a regular Si-Si bond with added H and OH near the interface of SiO2 on Si0.75Ge0.25(001) strained to Si (within Si$_{0.75}$Ge$_{0.25}$, 1.6 Å from interface no. 1) was studied in HISS (remark: one site in one model; shallow levels aren't counted; a lower structure may be missing; its depth differs with its charge), where its thermodynamically stable charge state for all Fermi levels in the Si$_{0.75}$Ge$_{0.25}$ gap equals 0.00 e.